Task: estimate the r2SCAN+rVV10 with HSE06 band edges result for Sr vacancy in Sr2GaSiP (space group P21/m) (site 2e at 0.18 0.25 0.4, in the growth that favours it most) (remark: further charges may be stable).
Answer: E_f(q = +2, E_F = E_VBM) 3.15 eV, E_f(q = +1, E_F = E_VBM) 3.53 eV, E_f(q = 0, E_F = E_VBM) 2.96 eV and E_f(q = -2, E_F = E_VBM) 3.64 eV